DFT results

Formula  Symmetry  Case  Method  Remark  Isotropic hyperfine interaction with the ²⁹Si nucleus [MHz]  ²⁹Si anisotropic HFCC A_aniso (A∥ = A_iso + 2A_aniso) [MHz]
3C-SiC  F-43m  Fe on Si's site, 3C polytype, charge +1, spin 1/2, about D2d symmetry, nucleus: Si with 4 C at 1.88 to 1.91 Å, 3.1 Å from the atom with the most spin, mean of 8 alike  PBEsol on HSE06 geometries  the ground state is unsure; may be spin-contaminated; not a gapped ground state in this method; the isotropic part lacks core polarization  -8.34  -1.35